Simulation summary

r²SCAN+rVV10 run on WSeBr in P-1 finished: net moment = 0.00 μB/atom
DFT (PBE) run on CsRu2Se2 in I4/mmm finished: net moment = 0.00 μB/atom